[DFT-PBE] Li2HfMoO6 (No. 5): lattice constant a = 5.099 Å, lattice constant b = 9.806 Å, lattice constant c = 5.127 Å, density = 5.069 g/cm³, mean distance to the nearest neighbour = 1.969 Å, mean distance from Mo to its 6 nearest neighbours = 1.939 Å
[DFT-PBEsol] Al4Sb3As (P-43m), Zn substituting for Al, 1 in 16: lattice constant a = 6.037 Å, mean distance from the doped site to its 4 nearest neighbours = 2.575 Å, change in volume per atom = -0.454 %
[DFT (r2SCAN)] AlB3N4 (P-4m2), Hg substituting for B (site 2 of 2), 16.7% Hg: lattice constant a = 2.814 Å, lattice constant c = 8.167 Å, mean distance from the doped site to its 4 nearest neighbours = 2.056 Å, change in volume per atom = 16.72 %
[PBE+D3(BJ)] ordered W0.25Mo0.75Se0.25Te1.75 (No. 6): lattice constant a = 6.240 Å, lattice constant b = 3.441 Å, lattice constant c = 13.22 Å, density = 8.449 g/cm³, mean distance to the nearest neighbour = 2.702 Å, β of the conventional cell = 92.05 °
[DFT (r2SCAN)] LuYTa2O8 (No. 5), N(O) defect (site 1 of 4), 12.5% N: lattice constant a = 6.961 Å, lattice constant b = 10.94 Å, lattice constant c = 5.033 Å, mean distance from the doped site to its nearest neighbour = 2.004 Å, change in volume per atom = 1.608 %
[DFT (r2SCAN)] TaWMo2P4 (No. 38), S(P) defect (next to 3 Mo, 1 Ta and 2 W), 12.5% S: lattice constant a = 3.253 Å, lattice constant b = 6.428 Å, lattice constant c = 11.30 Å, mean distance from the doped site to its 6 nearest neighbours = 2.472 Å, change in volume per atom = -0.038 %
[DFT-PBE] Nb2MoCN2 (No. 187): lattice constant a = 2.957 Å, lattice constant c = 8.592 Å, density = 8.214 g/cm³, mean distance to the nearest neighbour = 2.201 Å, shortest distance between two atoms = 2.176 Å
[DFT-PBEsol] ordered Ga0.5Al0.5P (No. 115): lattice constant a = 3.860 Å, lattice constant c = 5.448 Å